Simulation summary

1. MnO6PbTe in P312, #149, neutral O monovacancy (VO), cell size N_atoms = 27: DSH (remark: not the ground state) calculated maximum gap around the Fermi energy 1.408 eV, calculated E_gap (HOMO-LUMO) 1.408 eV, total magnetic moment per cell 9 μB, maximum local spin moment 3.228 μB
2. S4Se2Sn3, neutral Sn monovacancy (VSn) in a sheet, cell size N_atoms = 36: MS-PBEl calculated maximum gap around the Fermi energy 1.130 eV, calculated E_gap (HOMO-LUMO) 1.130 eV